formula; symmetry; case; method; mean in-plane stress σ_∥ (positive = tensile) [GPa]
tetragonal HfO2; P4_2/nmc; (110) plane strained biaxially by +2%, remaining dimensions unchanged; PBEsol; 8.694